Computed values

Calculations on an In atom (bonded to 6 O; 3.59 Å from the defect) at an O vacancy (charge +2; the missing O was bonded to 2 In and 2 Ga; nearest metals Ga at 2.2 Å, In at 2.6 Å, In at 2.7 Å, Ga at 2.7 Å and Ga at 3.4 Å) in amorphous indium gallium oxide with an atomic In:Ga ratio of 2:1 with r2SCAN (remark: not checked against measurements; a learned potential made the glass; without the cell's charged background, about 0.2 eV higher per unit of positive charge; with the core hole its sign may differ) yield an initial-state chemical shift of the In 1s binding energy from its mean in the defect-free film of 0.28 eV and a ΔE_B(In 1s, initial state) with respect to the same site in the defect-free cell of 0.14 eV.